First-principles data

GaSb3Se3Te3 (Cm); optB88-vdW (remark: doubtful: it includes the strain energy of another functional's geometry); formation energy from the elements -0.17 eV/atom
BaFe2As2O8 (R-3); PBE+U; formation energy from the elements -1.93 eV/atom
tetragonal Ag2AuAsS4 (#111); GGA-PBEsol; formation energy from the elements 0.01 eV/atom
tetragonal SnOS (#129); r2SCAN+rVV10; formation energy from the elements -0.85 eV/atom
hexagonal GaHgHf (#187); PET-OMAD-S (machine-learned potential); formation energy from the elements -0.22 eV/atom
monoclinic Ni5Co3Si3Ge (#6); TPSS (remark: doubtful: it includes the strain energy of another functional's geometry); formation energy from the elements -0.49 eV/atom
TiSnSi2O8 (Pm); GGA-PBE; formation energy from the elements -2.28 eV/atom
In2AlAsSb2 (P3m1); LDA; formation energy from the elements -0.15 eV/atom
trigonal NiIrCoSi6 (#156); revTPSS (remark: doubtful: it includes the strain energy of another functional's geometry); formation energy from the elements -0.50 eV/atom
cubic AgSe (#216); LDA; formation energy from the elements 0.14 eV/atom
monoclinic NiPtTi2Si2 (#11); r2SCAN+rVV10 (remark: doubtful: it includes the strain energy of another functional's geometry); formation energy from the elements -0.98 eV/atom
orthorhombic NbFeSn2O6 (#38); GGA-PBE; formation energy from the elements -1.70 eV/atom